DFT results

crystal	space group	system	theory	result
HfSnO4	I-4m2	+1.6% biaxial strain in (110), no Poisson relaxation	PBEsol	energy relative to the unstrained cell 7.396 meV/atom; mean in-plane stress, positive in tension 5.562 GPa
chalcopyrite-type ZnGeP2	-	under +2.25% shear between [100] and [001]	PBEsol+D3(BJ)	energy relative to the unstrained cell 1.929 meV/atom; shear stress 1.435 GPa
SnO	Pmn21	biaxially strained by +2% in the (001) plane	r²SCAN+rVV10	energy relative to the unstrained cell 2.415 meV/atom; mean in-plane stress, positive in tension 1.011 GPa
Hg3SeTe2	I-4m2	-1.5% uniaxial strain along [100]	PET-OMAD-S (machine-learned potential)	energy relative to the unstrained cell 0.844 meV/atom; uniaxial stress, positive in tension -0.561 GPa